{"compound": "Rb2ZnGeS4", "space_group": "Fddd", "method": "r2SCAN+rVV10", "4p orbital population per Rb atom (occupied states)": 6.0, "normalized first moment of the occupied Rb 4p projected density of states about the VBM [eV]": -9.99, "3d orbital population per Zn atom (occupied states)": 10, "normalized first moment of the occupied Zn 3d projected density of states about the VBM [eV]": -5.67, "4s orbital population per Ge atom (occupied states)": 1.2, "normalized first moment of the occupied Ge 4s projected density of states about the VBM [eV]": -9.56}
{"compound": "LuYTe3", "space_group": "C2", "method": "r2SCAN+rVV10", "5p orbital population per Te atom (occupied states)": 4.6, "normalized first moment of the occupied Te 5p projected density of states about the VBM [eV]": -2.18}
{"compound": "YPd15Sn4", "space_group": "P4/mmm", "method": "r²SCAN", "4d orbital population per Y atom (occupied states)": 2.0, "Y 4d-band center vs. EF (occupied states) [eV]": -2.77, "4d orbital population per Pd atom (occupied states)": 9.4, "Pd 4d-band center vs. EF (occupied states) [eV]": -2.75, "5s orbital population per Sn atom (occupied states)": 1.4, "Sn 5s-band center vs. EF (occupied states) [eV]": -7.56}
{"compound": "Ni10GeB3", "space_group": "Fm-3m", "method": "r²SCAN", "2p orbital population per B atom (occupied states)": 2.8, "B 2p-band center vs. EF (occupied states) [eV]": -4.75}
{"compound": "La3RuC3", "space_group": "Cmcm", "method": "r²SCAN", "5d orbital population per La atom (occupied states)": 2.0, "4f orbital population per La atom (occupied states)": 0.2, "La 4f-band center vs. EF (occupied states) [eV]": -2.02, "4d orbital population per Ru atom (occupied states)": 6.9, "Ru 4d-band center vs. EF (occupied states) [eV]": -3.63, "2p orbital population per C atom (occupied states)": 3.1}
{"compound": "Zr2TiAuO", "space_group": "P4/mmm", "method": "r²SCAN", "4d orbital population per Zr atom (occupied states)": 3.0, "Zr 4d-band center vs. EF (occupied states) [eV]": -2.38, "3d orbital population per Ti atom (occupied states)": 2.8, "Ti 3d-band center vs. EF (occupied states) [eV]": -1.68, "5d orbital population per Au atom (occupied states)": 9.5, "Au 5d-band center vs. EF (occupied states) [eV]": -5.22}
{"compound": "Ag2HgSnSe2S2", "space_group": "Fmm2", "method": "r2SCAN+rVV10", "5p orbital population per Sn atom (occupied states)": 2.0, "4p orbital population per Se atom (occupied states)": 4.7, "Se 4p-band center vs. EF (occupied states) [eV]": -2.90, "3p orbital population per S atom (occupied states)": 4.8, "S 3p-band center vs. EF (occupied states) [eV]": -3.35}
{"compound": "Cs3La3ZrSe8", "space_group": "R-3m", "method": "r2SCAN+rVV10", "5p orbital population per Cs atom (occupied states)": 6.0, "normalized first moment of the occupied Cs 5p projected density of states about the VBM [eV]": -7.90, "5d orbital population per La atom (occupied states)": 1.7, "4f orbital population per La atom (occupied states)": 0.2, "normalized first moment of the occupied La 4f projected density of states about the VBM [eV]": -0.70, "4d orbital population per Zr atom (occupied states)": 2.5}
{"compound": "CaNiO(AsO4)", "space_group": "P212121", "method": "r2SCAN+U", "3d orbital population per Ni atom (occupied states)": 8.0, "normalized first moment of the occupied Ni 3d projected density of states about the VBM [eV]": -3.62, "4s orbital population per As atom (occupied states)": 0.5, "normalized first moment of the occupied As 4s projected density of states about the VBM [eV]": -9.49, "4p orbital population per As atom (occupied states)": 1.2, "normalized first moment of the occupied As 4p projected density of states about the VBM [eV]": -5.76}
{"compound": "Mo3Co2N", "space_group": "P4132", "method": "r²SCAN", "4d orbital population per Mo atom (occupied states)": 5.1, "Mo 4d-band center vs. EF (occupied states) [eV]": -3.10, "3d orbital population per Co atom (occupied states)": 7.7, "Co 3d-band center vs. EF (occupied states) [eV]": -2.45, "2p orbital population per N atom (occupied states)": 4.0, "N 2p-band center vs. EF (occupied states) [eV]": -6.66}
{"compound": "La2TiAu3Al4", "space_group": "P-4m2", "method": "r²SCAN", "5d orbital population per La atom (occupied states)": 2.2, "La 5d-band center vs. EF (occupied states) [eV]": -2.10, "4f orbital population per La atom (occupied states)": 0.2, "La 4f-band center vs. EF (occupied states) [eV]": -1.56, "3d orbital population per Ti atom (occupied states)": 2.8, "Ti 3d-band center vs. EF (occupied states) [eV]": -0.98}
{"compound": "La2Pt5Si", "space_group": "Imm2", "method": "r²SCAN", "3p orbital population per Si atom (occupied states)": 2.8, "Si 3p-band center vs. EF (occupied states) [eV]": -4.36}
{"compound": "Y3ZnAl3", "space_group": "C2/m", "method": "r²SCAN", "4d orbital population per Y atom (occupied states)": 2.1, "Y 4d-band center vs. EF (occupied states) [eV]": -1.53, "3d orbital population per Zn atom (occupied states)": 9.9, "Zn 3d-band center vs. EF (occupied states) [eV]": -7.35, "3p orbital population per Al atom (occupied states)": 2.6, "Al 3p-band center vs. EF (occupied states) [eV]": -1.92}
{"compound": "La5AuSn2", "space_group": "Pbam", "method": "r²SCAN", "5s orbital population per Sn atom (occupied states)": 1.4, "Sn 5s-band center vs. EF (occupied states) [eV]": -6.99, "5p orbital population per Sn atom (occupied states)": 3.0, "Sn 5p-band center vs. EF (occupied states) [eV]": -1.63}
{"compound": "MnInGaO4", "space_group": "Imma", "method": "r2SCAN+U", "4s orbital population per Ga atom (occupied states)": 0.5, "normalized first moment of the occupied Ga 4s projected density of states about the VBM [eV]": -7.21, "4p orbital population per Ga atom (occupied states)": 0.8, "normalized first moment of the occupied Ga 4p projected density of states about the VBM [eV]": -5.01, "2p orbital population per O atom (occupied states)": 5.0, "normalized first moment of the occupied O 2p projected density of states about the VBM [eV]": -3.98}
{"compound": "Rb2TlI3", "space_group": "C2/m", "method": "r2SCAN+rVV10", "4p orbital population per Rb atom (occupied states)": 6.0, "normalized first moment of the occupied Rb 4p projected density of states about the VBM [eV]": -9.82, "6s orbital population per Tl atom (occupied states)": 2.0, "normalized first moment of the occupied Tl 6s projected density of states about the VBM [eV]": -3.60, "6p orbital population per Tl atom (occupied states)": 0.9, "5p orbital population per I atom (occupied states)": 5.6}
{"compound": "Mg4RuIrGe2", "space_group": "P-6m2", "method": "r²SCAN", "4p orbital population per Ge atom (occupied states)": 3.4, "Ge 4p-band center vs. EF (occupied states) [eV]": -3.48}
{"compound": "BaCoNbO5", "space_group": "C2/c", "method": "r2SCAN+U", "2p orbital population per O atom (occupied states)": 5.0, "normalized first moment of the occupied O 2p projected density of states about the VBM [eV]": -2.41}
{"compound": "PtZn5", "space_group": "Cmmm", "method": "r²SCAN", "5d orbital population per Pt atom (occupied states)": 9.4, "Pt 5d-band center vs. EF (occupied states) [eV]": -3.82, "3d orbital population per Zn atom (occupied states)": 10, "Zn 3d-band center vs. EF (occupied states) [eV]": -7.98}
{"compound": "RhIr2Pt6", "space_group": "Fmmm", "method": "r²SCAN", "4d orbital population per Rh atom (occupied states)": 8.2, "Rh 4d-band center vs. EF (occupied states) [eV]": -2.99, "5d orbital population per Ir atom (occupied states)": 7.8, "Ir 5d-band center vs. EF (occupied states) [eV]": -3.48, "5d orbital population per Pt atom (occupied states)": 8.9, "Pt 5d-band center vs. EF (occupied states) [eV]": -3.74}
{"compound": "Zr8N7", "space_group": "C2/m", "method": "r²SCAN", "4d orbital population per Zr atom (occupied states)": 2.5, "Zr 4d-band center vs. EF (occupied states) [eV]": -3.81, "2p orbital population per N atom (occupied states)": 4.1, "N 2p-band center vs. EF (occupied states) [eV]": -5.37}
{"compound": "AgFeF5", "space_group": "C2/c", "method": "r2SCAN+U", "4d orbital population per Ag atom (occupied states)": 9.3, "normalized first moment of the occupied Ag 4d projected density of states about the VBM [eV]": -2.11, "3d orbital population per Fe atom (occupied states)": 5.5, "normalized first moment of the occupied Fe 3d projected density of states about the VBM [eV]": -5.78, "2p orbital population per F atom (occupied states)": 5.7, "normalized first moment of the occupied F 2p projected density of states about the VBM [eV]": -3.10}
{"compound": "Cu3Au2Ga", "space_group": "Cmmm", "method": "r²SCAN", "4p orbital population per Ga atom (occupied states)": 2.7, "Ga 4p-band center vs. EF (occupied states) [eV]": -4.19}
{"compound": "V6Mo2Mn", "space_group": "C2/m", "method": "r²SCAN", "3d orbital population per V atom (occupied states)": 3.9, "V 3d-band center vs. EF (occupied states) [eV]": -1.52, "4d orbital population per Mo atom (occupied states)": 5.5, "Mo 4d-band center vs. EF (occupied states) [eV]": -2.33, "3d orbital population per Mn atom (occupied states)": 5.8, "Mn 3d-band center vs. EF (occupied states) [eV]": -2.03}